Calculated properties

At the rev-vdW-DF2//r2SCAN+rVV10 level, the reaction O-H* + MoO2Cl2 → O-MoOCl2(OH)* on Si-OH/Ge-H-terminated Si0.5Ge0.5(100), every dimer having OH on its Si and H on its Ge, on alternate sides of the row (slab cell with a surface area of 1.22 nm²) (remark: r2SCAN+rVV10 missed its lab check on barriers; one random arrangement of the alloy) shows a transition-state energy relative to the separated reactants of 0.10 eV.

According to r2SCAN+rVV10, the reaction Mo(CO)6 → Mo(CO)5* + CO* at a full inhibitor layer of thiophene (bound by thiophene → C4H3S* + ½ H2; 3.9 per nm²), less one molecule per cell, on bare TiN(100) (1.78 nm² cell) (remark: not checked against measurements; other bonds change too; the inhibitors move aside, over an unknown barrier) has a reaction energy with the products still adsorbed, referenced to the separated reactants of -0.99 eV.